Computed values

Within PBE+D3(BJ), a two-dimensional structure of bismuth telluride (R-3m) (3L) is found to have an ionisation energy of 4.9 eV. In the lab, Bi2Te3 (R-3m) shows an ionisation energy of 5.3 eV (photoemission threshold).

Within DFT-PBE, the (11-20) surface of CdMnSeTe (R3m) (8.7 Å film) (remark: not the ground state) is found to have an ionisation energy of 4.7 eV.

A (0001)-oriented surface of hexagonal lanthanum chloride (P63/m) (10.8-Å-thick slab) was studied in DFT (LDA), where its ionisation energy equals 7.0 eV.

Within HSE06@PBE, a two-dimensional structure of cadmium chloride (R-3m) (2L) is found to have an ionisation energy of 8.9 eV.